{"formula": "low quartz (SiO2)", "case": "As_Si–N_O center, charge -1, spin 1/2, about C1 symmetry, nucleus: Si with 4 O at 1.60 to 1.63 Å, 3.08 Å from the atom with the most spin", "xc": "DD-PBE0 on HSE06 geometries", "remark": "this charge is never the stable one; the isotropic part lacks core polarization", "²⁹Si isotropic hf coupling (Axx + Ayy + Azz)/3 [MHz]": 13.6, "anisotropic ²⁹Si hyperfine constant b (A∥ = a + 2b) [MHz]": -0.82}
{"formula": "β-Si3N4", "case": "Mg_Si–v_N center, charge -2, spin 1/2, on the N site with 3 Si at a mean 1.73 Å, about Cs symmetry, nucleus: Si with 3 N at 1.77 to 1.78 Å, 2.95 Å from the atom with the most spin", "xc": "DD-PBE0 on HSE06 geometries", "remark": "the isotropic part lacks core polarization", "²⁹Si isotropic hf coupling (Axx + Ayy + Azz)/3 [MHz]": -714, "anisotropic ²⁹Si hyperfine constant b (A∥ = a + 2b) [MHz]": -33.7}
{"formula": "diamond cubic Si", "sg": "Fd-3m", "case": "Zn on Si's site next to Zn on Si's site, charge -1, spin 1/2, about C2h symmetry, nucleus: Si with 4 Si at 2.33 to 2.36 Å, 2.33 Å from the atom with the most spin, mean of 4 alike", "xc": "r2SCAN on HSE06 geometries", "remark": "probably depends on the cell's size; the isotropic part lacks core polarization", "²⁹Si isotropic hf coupling (Axx + Ayy + Azz)/3 [MHz]": 2.06, "anisotropic ²⁹Si hyperfine constant b (A∥ = a + 2b) [MHz]": -0.80}
{"formula": "4H-SiC", "case": "F_C–F_i center, 4H polytype, charge +1, spin 1/2, on the quasi-cubic site of C, about C1 symmetry, nucleus: Si with 1 F at 1.82 Å and 3 C at 1.83 to 1.86 Å, with the most spin", "xc": "HSE06", "remark": "probably depends on the cell's size; the isotropic part lacks core polarization", "²⁹Si isotropic hf coupling (Axx + Ayy + Azz)/3 [MHz]": -40.7, "anisotropic ²⁹Si hyperfine constant b (A∥ = a + 2b) [MHz]": -17.4}